- InGaAlBSb4 (Cm), Ge substituting for Ga, 1 in 4: GGA-PBE energy of substitution 0.68 eV
- Ca4BiSbO (Cmcm): SevenNet-0 (machine-learned potential) arithmetic mean of the Voigt and Reuss shear moduli 20.14 GPa, modulus of elasticity (Hill average) 52.14 GPa, ω_max(Γ) of the simulation cell 324.8 cm-1, enthalpy of mixing ΔH_mix from the I4/mmm end members Ca4Sb2O and Ca4Bi2O 2.465 meV per atom, Poisson's ratio (Voigt–Reuss–Hill average) 0.295, longitudinal sound velocity vl (polycrystalline) 3.910 km/s
- SnSi3 (P3m1): PET-OMat-S (machine-learned potential) volume 23.9 Å³ per atom
- Ga4Se3S (P3m1), gallium-site silicon (site 3 of 4), dopant: Si, 6.25%: r2SCAN+D3(BJ) computed widest gap in the density of states around EF 1.230 eV, computed highest occupied to lowest unoccupied eigenvalue gap 0.000 eV